Computed values

Sr2Au3Bi intermetallic (No. 11) by PBEsol → shear modulus G 22 GPa, tensile modulus 59 GPa